First-principles data

| crystal | space group | functional | CBM effective mass [m₀] |
|---|---|---|---|
| monoclinic gadolinium disulfide | P21/c | r²SCAN | 0.42 |